Relaxed structures from a DFT study of the reaction H* + H* → H2(g) (recombinative desorption) at the two atoms of the upper terrace's last dimer (Si-H and Ge-H) on H-covered Si(001)-2×1 with rebonded SB steps

They can include metastable forms and reference structures, such as a clean host or a free molecule. Learned potentials proposed many of the starting structures, and made any amorphous part.

A slab (GeH92Si203), relaxed in r2SCAN+rVV10 with the first 128 atoms held:
296
Lattice="15.3748 0 0 0 30.7495 0 0 0 25" pbc="T T F"
H 1.922 0.789 6
H 5.766 0.789 6
H 9.609 0.789 6
H 13.453 0.789 6
H 1.922 3.055 6
H 5.766 3.055 6
H 9.609 3.055 6
H 13.453 3.055 6
H 1.922 4.633 6
H 5.766 4.633 6
H 9.609 4.633 6
H 13.453 4.633 6
H 1.922 6.899 6
H 5.766 6.899 6
H 9.609 6.899 6
H 13.453 6.899 6
H 1.922 8.476 6
H 5.766 8.476 6
H 9.609 8.476 6
H 13.453 8.476 6
H 1.922 10.742 6
H 5.766 10.742 6
H 9.609 10.742 6
H 13.453 10.742 6
H 1.922 12.32 6
H 5.766 12.32 6
H 9.609 12.32 6
H 13.453 12.32 6
H 1.922 14.586 6
H 5.766 14.586 6
H 9.609 14.586 6
H 13.453 14.586 6
H 1.922 16.164 6
H 5.766 16.164 6
H 9.609 16.164 6
H 13.453 16.164 6
H 1.922 18.43 6
H 5.766 18.43 6
H 9.609 18.43 6
H 13.453 18.43 6
H 1.922 20.007 6
H 5.766 20.007 6
H 9.609 20.007 6
H 13.453 20.007 6
H 1.922 22.273 6
H 5.766 22.273 6
H 9.609 22.273 6
H 13.453 22.273 6
H 1.922 23.851 6
H 5.766 23.851 6
H 9.609 23.851 6
H 13.453 23.851 6
H 1.922 26.117 6
H 5.766 26.117 6
H 9.609 26.117 6
H 13.453 26.117 6
H 1.922 27.695 6
H 5.766 27.695 6
H 9.609 27.695 6
H 13.453 27.695 6
H 1.922 29.961 6
H 5.766 29.961 6
H 9.609 29.961 6
H 13.453 29.961 6
Si 1.922 1.922 6.968
Si 5.766 1.922 6.968
Si 9.609 1.922 6.968
Si 13.453 1.922 6.968
Si 1.922 5.766 6.968
Si 5.766 5.766 6.968
Si 9.609 5.766 6.968
Si 13.453 5.766 6.968
Si 1.922 9.609 6.968
Si 5.766 9.609 6.968
Si 9.609 9.609 6.968
Si 13.453 9.609 6.968
Si 1.922 13.453 6.968
Si 5.766 13.453 6.968
Si 9.609 13.453 6.968
Si 13.453 13.453 6.968
Si 1.922 17.297 6.968
Si 5.766 17.297 6.968
Si 9.609 17.297 6.968
Si 13.453 17.297 6.968
Si 1.922 21.14 6.968
Si 5.766 21.14 6.968
Si 9.609 21.14 6.968
Si 13.453 21.14 6.968
Si 1.922 24.984 6.968
Si 5.766 24.984 6.968
Si 9.609 24.984 6.968
Si 13.453 24.984 6.968
Si 1.922 28.828 6.968
Si 5.766 28.828 6.968
Si 9.609 28.828 6.968
Si 13.453 28.828 6.968
Si 0 1.922 8.327
Si 3.844 1.922 8.327
Si 7.687 1.922 8.327
Si 11.531 1.922 8.327
Si 0 5.766 8.327
Si 3.844 5.766 8.327
Si 7.687 5.766 8.327
Si 11.531 5.766 8.327
Si 0 9.609 8.327
Si 3.844 9.609 8.327
Si 7.687 9.609 8.327
Si 11.531 9.609 8.327
Si 0 13.453 8.327
Si 3.844 13.453 8.327
Si 7.687 13.453 8.327
Si 11.531 13.453 8.327
Si 0 17.297 8.327
Si 3.844 17.297 8.327
Si 7.687 17.297 8.327
Si 11.531 17.297 8.327
Si 0 21.14 8.327
Si 3.844 21.14 8.327
Si 7.687 21.14 8.327
Si 11.531 21.14 8.327
Si 0 24.984 8.327
Si 3.844 24.984 8.327
Si 7.687 24.984 8.327
Si 11.531 24.984 8.327
Si 0 28.828 8.327
Si 3.844 28.828 8.327
Si 7.687 28.828 8.327
Si 11.531 28.828 8.327
Si 0 3.844 9.63
Si 3.844 3.844 9.63
Si 7.688 3.844 9.63
Si 11.531 3.844 9.63
Si 3.863 11.526 9.615
Si 7.668 11.526 9.615
Si 11.549 11.526 9.616
Si 15.355 11.526 9.615
Si 3.863 26.911 9.615
Si 7.667 26.911 9.615
Si 11.551 26.911 9.615
Si 15.355 26.911 9.615
Si 3.869 15.381 9.669
Si 7.666 15.38 9.671
Si 11.556 15.38 9.67
Si 15.349 15.38 9.67
Si 3.876 19.219 9.71
Si 7.654 19.219 9.711
Si 11.563 19.218 9.711
Si 15.342 19.219 9.71
Si 3.868 23.057 9.669
Si 7.662 23.057 9.668
Si 11.556 23.057 9.669
Si 15.35 23.057 9.669
Si -0.001 7.717 9.793
Si 3.846 7.718 9.794
Si 7.685 7.717 9.794
Si 11.533 7.717 9.794
Si 3.846 30.719 9.794
Si 7.685 30.719 9.794
Si 11.533 30.719 9.794
Si 15.373 30.719 9.794
Si 1.922 3.843 10.944
Si 5.766 3.844 10.944
Si 9.609 3.843 10.944
Si 13.453 3.843 10.944
Si 1.922 11.497 10.868
Si 9.608 11.495 10.87
Si 1.922 26.94 10.869
Si 9.609 26.941 10.868
Si 5.765 11.579 10.956
Si 13.453 11.577 10.957
Si 1.922 15.381 10.953
Si 9.612 15.379 10.959
Si 1.922 19.219 11.006
Si 9.608 19.218 11.008
Si 1.922 23.056 10.953
Si 9.609 23.057 10.952
Si 5.765 26.858 10.957
Si 13.453 26.858 10.957
Si 5.767 15.429 11.073
Si 13.451 15.427 11.076
Si 5.765 23.01 11.073
Si 13.453 23.01 11.073
Si 1.922 7.757 11.234
Si 5.766 7.777 11.244
Si 9.608 7.755 11.233
Si 13.455 7.775 11.243
Si 5.765 19.22 11.173
Si 13.454 19.221 11.173
Si 1.922 30.679 11.234
Si 5.765 30.659 11.245
Si 9.609 30.68 11.233
Si 13.453 30.659 11.245
Si 1.922 13.393 12.161
Si 9.611 13.39 12.166
Si 1.922 25.043 12.161
Si 9.609 25.044 12.16
Si 5.765 13.469 12.335
Si 13.455 13.467 12.339
Si 1.923 17.269 12.303
Si 9.611 17.27 12.309
Si 1.922 21.168 12.304
Si 9.609 21.17 12.303
Si 5.765 24.967 12.338
Si 13.453 24.968 12.338
Si 1.922 2.01 12.428
Si 5.766 2.003 12.426
Si 9.609 2.009 12.428
Si 13.453 2.003 12.426
Si 1.922 5.677 12.428
Si 5.766 5.684 12.426
Si 9.609 5.676 12.428
Si 13.453 5.683 12.426
Si 1.922 9.848 12.524
Si 9.608 9.844 12.524
Si 1.922 28.588 12.525
Si 9.609 28.589 12.524
Si 5.765 9.878 12.558
Si 13.456 9.873 12.555
Si 5.766 17.275 12.555
Si 13.457 17.276 12.555
Si 5.765 21.166 12.556
Si 13.453 21.167 12.556
Si 5.765 28.558 12.559
Si 13.453 28.558 12.559
Si -0.001 2.638 13.641
Si 3.845 2.638 13.641
Si 7.686 2.638 13.641
Si 11.533 2.638 13.641
Si -0.001 5.049 13.641
Si 3.845 5.049 13.641
Si 7.686 5.049 13.641
Si 11.533 5.049 13.641
Si 0.064 13.132 13.567
Si 3.782 13.133 13.566
Si 7.746 13.132 13.568
Si 11.473 13.11 13.562
Si 0.062 25.304 13.567
Si 3.781 25.304 13.567
Si 7.749 25.305 13.566
Si 11.468 25.307 13.566
Si 0.024 10.633 13.735
Si 3.82 10.635 13.735
Si 7.71 10.632 13.736
Si 11.51 10.619 13.733
Si 0.024 27.803 13.736
Si 3.82 27.803 13.736
Si 7.711 27.803 13.736
Si 11.507 27.804 13.735
Si 0.118 17.181 13.804
Si 3.729 17.181 13.803
Si 7.8 17.184 13.807
Si 11.422 17.211 13.803
Si 0.116 21.257 13.804
Si 3.728 21.257 13.803
Si 7.803 21.26 13.803
Si 11.415 21.268 13.803
Si 0.712 15.067 14.9
Si 3.133 15.067 14.899
Si 8.363 15.068 14.908
Ge 10.824 15.071 14.939
Si 0.712 23.37 14.9
Si 3.132 23.37 14.9
Si 8.398 23.373 14.901
Si 10.819 23.377 14.9
H -0.001 2.112 15.039
H 3.845 2.112 15.039
H 7.686 2.111 15.039
H 11.532 2.111 15.039
H -0.001 5.575 15.039
H 3.844 5.575 15.039
H 7.687 5.575 15.039
H 11.532 5.575 15.038
Si 0.716 19.219 14.98
Si 3.13 19.219 14.98
Si 8.402 19.224 14.982
Si 10.817 19.237 14.983
H 0.039 10.141 15.144
H 3.804 10.143 15.145
H 7.725 10.141 15.145
H 11.495 10.126 15.142
H 0.039 28.294 15.146
H 3.804 28.294 15.146
H 7.727 28.294 15.145
H 11.491 28.296 15.145
H 0.228 15.068 16.313
H 3.618 15.068 16.312
H 7.866 15.065 16.317
H 0.227 23.37 16.313
H 3.617 23.37 16.313
H 7.913 23.372 16.313
H 11.305 23.374 16.313
H 11.323 15.069 16.395
H 0.222 19.219 16.39
H 3.624 19.219 16.39
H 7.908 19.225 16.392
H 11.312 19.234 16.392
